Computed values

We ran HISS on tetragonal Ti₂CO (I4₁/amd) and found that its atomic volume is 10 A^3/atom.

We ran rMS-RPBEl on PtCu3 (Pm-3m) (at 3 GPa) and found that its mean density of states in a window of roughly ±0.2 eV centred on E_F is 0.509 states/eV per atom.

When orthorhombic BeHg₂S₃ (Imm2) is calculated with r2SCAN, the crystallographic density D_x is 6.550 g/cm^3, the mean nearest-neighbour (NN) spacing is 2.260 Å, the lattice constant a is 3.842 Å, the b is 11.73 Å, the length of lattice vector c is 5.700 Å and the average Be-site bond length (4 nearest neighbors) is 2.153 Å.

We ran PBEsol on cubic Sr₂LuFeO₆ (Fm3̄m) (remark: not the ground state; doubtful: the gap is so narrow that the bands may be inverted) and found that its effective mass of electrons is 0.59 m_e.

When Hf3TaC (Pm-3m) is calculated with SOGGA (remark: without LO-TO splitting), the highest-frequency Γ mode without LO–TO splitting is 571 cm^-1.

We ran r2SCAN on Ti2W (I4/mmm) (+3% biaxial strain in the (001) plane) (remark: without LO-TO splitting) and found that its highest-frequency Γ mode without LO–TO splitting is 288 cm^-1.

We ran PBEsol on rhombohedral ordered Mg₀.₄Zn₀.₆ (R3̄m) and found that its incompressibility is 54 GPa.

We ran HSEsol on monoclinic ordered Cs₀.₅Rb₀.₅AuBrF₂ (Cm) and found that its computed smallest valence-to-conduction band gap at the same k-point is 2.289 eV.

When orthorhombic SrYAgS₂Se (Cmcm) is calculated with PBEsol, the hole effective mass (harmonic mean over directions) is 0.514 m_e.

We ran r2SCAN on rhombohedral CaB₂HfO₆ (R3̄c) and found that its atomic volume is 11 A^3/atom.

When Zn2STe (P3m1) (+2% uniaxial strain along [11-20]) is calculated with PBEsol, the atomic volume is 24 A^3/atom.

We ran HSE06 on Mo3In (P4/mmm) (remark: without LO-TO splitting) and found that its highest-frequency Γ mode without LO–TO splitting is 291 cm^-1.